Within HSEsol, MgCd2Te3 (Cc) is found to have a calculated bandgap of 2.1 eV.
PbZn₂SiN₄ (Pmn2₁) was studied in r²SCAN, where its B0 equals 165 GPa.
Within DD-r2SCANH with spin-orbit coupling, Ti3SnO8 (Cmmm) is found to have a calculated bandgap of 3.6 eV.
Sr3Ge2O7 (I4/mmm) was studied in r2SCANh, where its ε(0) equals 16.
the (110) lithium scandium tungstate surface (C2/c) was studied in r2SCAN+rVV10, where its surface energy equals 0.8 J/m^2.
Within r²SCAN, V₃S (P4₂/nbc) is found to have a net magnetization of 0.0 μ_B/atom.
Within r2SCAN, for the best-conducting or the mean polarisation, Sc₄PSe₃ (Cmmm) (remark: above a zero of ε1 at 1.96 eV that is too damped to count) is found to have a lowest plasmon energy for the electric field along the most conductive direction or averaged over directions of 18.21 eV.
HfCuSn (P6₃mc) was studied in r²SCAN, where its B0 equals 115 GPa.
Within r2SCAN0, aluminum arsenite (R-3) is found to have a net magnetization of 0.0 μ_B/atom.
Sn2Sb2Se5 (Pnma) was studied in r²SCAN, where its E_f equals -0.3 eV atom⁻¹. In the lab, Sn2Sb2Se5 (phase not stated) shows a formation enthalpy of -338.6 kJ/mol, or -0.3899 eV/atom (298 K, EMF).
Within the Boltzmann equation for a metal (on r2SCAN's electron-phonon coupling, with PBEsol's spin-orbit correction), InHf₄N₃ (P-6m2) (spin-orbit: if heavy) is found to have an intrinsic (phonon-limited) resistivity ρ at room temperature of 40.79 micro-ohm cm, a r2SCAN electron-phonon resistivity at room temperature in the lowest-resistivity direction, including any SOC correction of 33.65 micro-ohm cm, a ρ_max/ρ_min over directions (r2SCAN, SOC-corrected where applicable) of 2.11, an electronic mean free path ℓ at room temperature from r²SCAN, with any spin–orbit coupling correction included of 15.1 nm, an electron Drude lifetime τD at room temperature from r2SCAN, with spin–orbit correction if any of 29.9 fs and a 300 K resistivity of 8-nm-wide square nanowires from r2SCAN, corrected for spin-orbit interaction where applicable of 81.1 micro-ohm cm.
Within HSE06, La₂SnO₅ (Pnma) is found to have a calculated bandgap of 4.6 eV.
Within r²SCAN, ScPtSn (P-62c) is found to have a mass density of 10.21 g/cm³, a formation energy with respect to competing phases of 28 meV atom⁻¹, a crystal binding energy relative to isolated atoms of 5.40 eV atom⁻¹ and a total density of states (TDOS) at EF of 0.43 per eV per atom.
Within r²SCAN, BaGeSi₃O₉ (P-6c2) is found to have a r2SCAN phonon thermal conductivity κph in the direction of best heat conduction at room temperature of 6.72 W/(m K).
Within r²SCAN, Hf2CS MAX phase (P63/mmc) is found to have a mean interband contribution to Im ε between 800 and 2500 nm of 33.4, a mean absorption cross section per unit volume of a small sphere in water at wavelengths from 700 to 1350 nm of 5.3 μm² per μm³ and a mean absorption cross section per unit volume of a small sphere in water at wavelengths from 400 to 700 nm of 21.7 μm² per μm³.
Within the Bethe-Salpeter equation for an X-ray absorption spectrum (on r2SCAN's bands), SrYGa₃O₇ (Cmm2) is found to have a Bethe–Salpeter O 1s photoabsorption cross section at the lowest-energy peak of 0.91 Mb.